Calculated properties

gas-phase reaction Ir(acac)(cod) → Ir(CH3)(cod) + CH3C(O)CHCO, acac: acetylacetonate, cod: 1,5-cyclooctadiene by r2SCAN-D4//PBE0-D3(BJ) (remark: the same calculation in ωB97M-V missed its lab check on main-group barriers; the saddle lies below the separated products; a bond opens before this saddle, over an unknown barrier) → ΔH‡_298 (single step) 158.3 kJ/mol
GaN (wurtzite, P6_3mc), uniform switching path through layered-hexagonal, (0001) film, ε_biax = -1% by r2SCAN+rVV10 (remark: this method missed its lab check; real films switch at far lower fields) → ideal coercive field from the steepest point of the switching energy profile, forward 51.4 MV/cm, intrinsic switching field from the maximum slope of the energy path, backward 51.4 MV/cm
aqueous conversion of [Ta(H2PO2)(OH)4(H2O)] (octahedral, singlet, ligand bound by 1 O) to [TaO(H2PO2)(OH)2(H2O)] (square pyramidal, singlet, ligand bound by 1 O), balanced by liquid water; ligand, in any protonation state: hypophosphite by PBE0-D3(BJ)/SMD//B3LYP-D4 with no outer waters (remark: not checked against measurements) → standard ΔG at 25 °C 19.9 kJ/mol
gaseous In(SiH3)⁺, doublet, cation of: (silyl)indium by ωB97X-D3(BJ) → ZPVE 0.639 eV, ω_min (harmonic) 183 cm⁻¹, highest normal-mode frequency (harmonic) 2312 cm⁻¹
hydroxylated monoclinic ZrO2(-111), with 4.5 bridging OH per nm², Cl atom (bonded to Hf; one of 2 alike) of intact adsorbed HfCl4, coverage 0.75 per nm² by r2SCAN+rVV10 (remark: a bond of the surface opens) → d(Cl–Hf) 2.37 Å, z coordinate relative to the highest non-hydrogen atom of the slab without adsorbate 3.6 Å
amorphous Al2O3 with 7.2 OH per nm², band of the umbrella of CH3 bonded to Si (3 modes per cell) at the reacting site after the step O-H* + SiMe3(NMe2) → O-SiMe3* + HNMe2, 1.1 nm² cell by r2SCAN+rVV10 (remark: not checked against measurements; one small patch, and a learned potential made the glass; the product may have lower forms) → infrared intensity per cell for polarization perpendicular to the surface 36 km/mol
monoclinic (P21/c) Hf0.5Zr0.5O2 with La on 12.5% of the cation sites, Ce on 6.25% of the cation sites and compensating vacancies on 3.12% of the O sites, stress-free, one quasi-random Hf13Zr13La4Ce2O62 cell by r2SCAN+rVV10 → mean Bader net atomic charge on lanthanum 2.15 e, mean Bader net atomic charge on hafnium 2.70 e, mean Bader net atomic charge on zirconium 2.68 e, mean Bader net atomic charge on cerium 2.39 e, mean Bader net atomic charge on oxygen -1.34 e
indium gallium oxide (amorphous, 1 In per 1 Ga), O atom (bonded to 2 In and 1 Ga; 2.35 Å from the defect) at an O vacancy (charge 0; the missing O was bonded to 1 In and 3 Ga; nearest metals In at 1.5 Å, Ga at 1.6 Å, Ga at 2.7 Å, Ga at 2.7 Å and Ga at 3.1 Å) by r²SCAN (remark: not checked against measurements; a learned potential made the glass; includes a lasting rearrangement of the glass; with the core hole its sign may differ) → initial-state chemical shift of the O 1s binding energy from its mean in the defect-free film -0.15 eV, O 1s binding energy shift in the initial-state approximation, relative to the same atom without the defect 0.14 eV
the gas-phase dissociative ionization e⁻ + pyrazine → C4H3N2 (SMILES [c]1cnccn1) + H⁺ + 2 e⁻ by r2SCAN-D4//ωB97X-D3(BJ) → thermochemical onset at 0 K 17.95 eV
Ge, H interstitial, 1×10²⁰ cm⁻³ of defects in the +1 charge state, neglecting phonon-carrier scattering by HSE06 (partly with r2SCAN force constants) + T-matrix and Boltzmann transport (remark: the same calculation in r2SCAN missed its lab check on dopants that give free carriers; rough, as an atom is too loosely held to be harmonic) → phonon thermal conductivity degradation (T = 300 K) 14 %, defect-induced thermal resistivity at 300 K 2.5 m K/kW
5-atom Pt cluster on the TiN(111) surface terminated with a monolayer of NH substituting for the next N layer, most stable three-dimensional or standing geometry by r2SCAN+rVV10 (remark: an idealized termination) → minimum Pt–Pt distance within the cluster 2.44 Å, shortest bond length to surface H 2.07 Å, q_B(cluster) -0.22 e, Hirshfeld-partitioned net spin moment on the supported cluster 0.0 μB, adhesion energy from a single-point free-cluster reference at the supported geometry (positive if bound) 4.69 eV
NH adsorbed on Si-terminated NbSi2(10-12) by rev-vdW-DF2 (remark: this method missed its lab check; the surface itself rearranges) → formation energy ΔE_f with respect to gaseous NH3 and H2 -1.03 eV
indium zinc oxide (amorphous, 1 In per 2 Zn), O atom (neighbours Zn at 1.91 Å (which has 4 O), In at 2.20 Å (5 O), In at 2.21 Å (6 O), In at 2.26 Å (4 O); 1.77 Å from the defect) at an O vacancy (charge +1; the missing O was bonded to 1 In and 3 Zn; nearest metals Zn at 1.7 Å, In at 1.8 Å, Zn at 2.2 Å, Zn at 2.7 Å and In at 3.2 Å) by LAK on r2SCAN geometries (remark: not checked against measurements; a learned potential made the glass; it may ionize in a larger cell; this form is never the stable one in HSE06) → isotropic hyperfine interaction constant of the ¹⁷O nucleus -98.0 MHz, smallest-magnitude principal component of the oxygen-17 hyperfine interaction -89.0 MHz, ¹⁷O hyperfine tensor eigenvalue of second-largest magnitude -89.0 MHz, principal ¹⁷O hyperfine coupling constant of largest magnitude -116 MHz
gaseous BCl2(NH3), name: amminedichloroboron by ωB97M-V without VV10//ωB97X-D3(BJ) → magnitude of the dipole moment 5.95 D
vacancy of O at the head-to-tail 90° domain wall on (101) in tetragonal PbTiO3, defect coordinates (0.5, 0.5, 0) referred to the nonpolar parent cell, charge q = +2, wall coverage of one defect per 89 Å² by r2SCAN+rVV10 (remark: not checked against measurements; the periodic cell distorts the wall's potential step; uncorrected for its images' field, which can attract the wall; a lower bound) → overall energy barrier for the domain wall to pass the defect, easier direction 0.207 eV, overall energy barrier for the domain wall to pass the defect, harder direction 0.471 eV
gas-phase dissociative ionization e⁻ + ZrPhCl3 → ZrCl3 + Ph⁺ + 2 e⁻ by r2SCAN-D4//ωB97X-D3(BJ) (remark: not checked against measurements) → thermochemical onset at 0 K 11.49 eV
gaseous AlMe2(OEt)⁺, doublet, cation of: ethoxodimethylaluminium by ωB97X-D3(BJ) → min. Al-C distance (centre to ligand) 1.931 Å, longest Al(center)–C(ligand) distance 2.201 Å, d(Al–O) 1.618 Å, bond angle ∠(C–Al–C) 105 deg, θ_min(C–Al–O) 110 deg, max. bond angle C-Al-O 145 deg
elementary step SiH4* → SiH3* + H* on the Si termination of tetragonal MoSi2(112) at 14.5 nm⁻² F precoverage, surface cell area 1.24 nm² by harmonic transition-state theory on optB88-vdW//rev-vdW-DF2 (remark: the same calculation in rev-vdW-DF2 missed its lab check on clean surfaces' barriers; the surface itself rearranges; the layer rearranges into a higher form than its reference, and a lower one may exist; an adsorbed state may be short-lived; the layer has a lower arrangement that the search missed; the barrier may be too high, as the path starts above the reactants' lowest state; the saddle has no imaginary mode on a rigid slab; may include a further rebuilding of the surface) → log10 k_b (s⁻¹ per site, unit coverages) at 300 °C 1.3
gaseous AuBr3⁻, doublet, anion of: gold tribromide by ωB97X-D3(BJ) → ZPVE 0.051 eV
Ru/Si-terminated CsCl-type RuSi(110) with one Ru atom replaced by S at a depth of 4.2 Å by rev-vdW-DF2 (remark: this method missed its lab check on pure metals) → reaction energy for substituting S for Ru, consuming H2S(g) and releasing H2(g) and Ru(s) 3.91 eV
α-cristobalite SiO2(101) with 4.9 single silanols per nm², C atom (in a molecule with no bond to the surface; bonded to 2 H and 2 C; one of 2 alike) of intact adsorbed 3-hexyne, coverage 0.61 per nm² by r2SCAN ΔSCF on r2SCAN+rVV10 geometries (remark: not checked against measurements) → core-level C 1s binding-energy shift (relative to C bonded to 2 H and 2 C in gaseous hexyne) -0.31 eV, initial-state part of the C 1s shift (relative to C bonded to 2 H and 2 C in gaseous hexyne) 0.39 eV, final-state (screening) part of the C 1s shift (relative to C bonded to 2 H and 2 C in gaseous hexyne) -0.70 eV
ZnInGaO4 (#160), Li dopant on an In site, ordered model, q = -2, n_def = 1×10²⁰ cm⁻³, without phonon-carrier scattering by PBEsol (partly with r2SCAN force constants) + T-matrix and Boltzmann transport (remark: the same calculation in r2SCAN missed its lab check on dopants that give free carriers; the real, disordered material conducts heat much less well; rough, as an atom is too loosely held to be harmonic) → ⟨τ_ph-def⁻¹⟩ at 0.5 THz (mass difference only) 0.014 ns⁻¹, ⟨τ_ph-def⁻¹⟩ at 1 THz (mass difference only) 0.20 ns⁻¹, ⟨τ_ph-def⁻¹⟩ at 1.5 THz (mass difference only) 1.0 ns⁻¹, ⟨τ_ph-def⁻¹⟩ at 2 THz (mass difference only) 1.9 ns⁻¹, ⟨τ_ph-def⁻¹⟩ at 3 THz (mass difference only) 12 ns⁻¹, ⟨τ_ph-def⁻¹⟩ at 4 THz (mass difference only) 31 ns⁻¹
the gas-phase dissociation AlBr3(thf)⁻ (in loosely held pieces) → AlBr3⁻ + THF, thf: tetrahydrofuran by ωB97M-V//ωB97X-D3(BJ) (remark: not checked against measurements) → ΔE of dissociation at 0 K 0.28 eV
otherwise hydrogen-covered silicon (001)-(2×1) surface, reaction SiH3* → SiH* + H2(g) (elimination from an adsorbed fragment; the group's H leaves with one of its own H atoms) at the two atoms of one dimer (Ge-SiH3 and Ge-H), 2.36 nm² surface cell by r2SCAN+rVV10 → ΔE_ZPE of activation -0.11 eV